Calculated properties

1. monoclinic niobium oxide (NbO₂) (space group P2/c, No. 13), electron carriers: r2SCAN + spin-orbit coupling (remark: The undoped crystal's own electrons and holes change the coefficient by 10 μV/K or more up to 10²¹ per cm³ at 300 K, up to 10²¹ at 600 K and up to 10²¹ at 900 K, and the second set's often at heavier doping and lower temperature too. Those values, of which some even have their sign reversed, hang on the overlap, and on giving electrons and holes the same relaxation time. r2SCAN can close a real gap) highest power factor over relaxation time (300 K) 1.0 ×10¹⁰ W/(m K² s), highest power factor over relaxation time (600 K) 2.2 ×10¹⁰ W/(m K² s), highest power factor over relaxation time (900 K) 3.0 ×10¹⁰ W/(m K² s)